DFT results

## Au2CoPtSi4 (Pm), fixed PtPd2CoSi4 cell
DFT (LDA) results
density of states within about 0.2 eV of the Fermi energy: 0.353 states/eV per atom